DFT results

formula, space group, functional, remark, formation enthalpy [eV per atom]
Sr4Pd4Au4As4BiSb3, I4mm, rVV10, doubtful: it includes the strain energy of another functional's geometry, -0.56
Rb4O8ICl3, Imm2, r²SCAN, -, -0.84
SrPb2Sn3Se9, C2, SG4, doubtful: it includes the strain energy of another functional's geometry, -0.47
BiSb7S12, Pm, PET-OMAD-S+D3(BJ) (machine-learned potential), -, -0.44
Zr3TiTe8, R-3m, LDA, doubtful: it includes the strain energy of another functional's geometry, -0.82
PtSbSe, P3m1, r²SCAN, -, -0.39
SrCaSi, F-43m, MS-PBEl, doubtful: it includes the strain energy of another functional's geometry, -0.38
Mg5ZnGe3O12, P1, PBEsol, -, -2.22